Calculated properties

HSE06 predicts that a Hᵢ-Oᵢ pair in cubic O₃Y₂ (charge 0, spin 1/2, about C1 symmetry, nucleus: Y with 7 O at 2.25 to 2.38 Å, 2.26 Å from the atom with the most spin) (remark: this charge is never the stable one; the isotropic part lacks core polarization) has an A_iso(⁸⁹Y) of 8.36 MHz and an Y-89 axial HFCC b (A∥ = a_iso + 2b) of -0.49 MHz.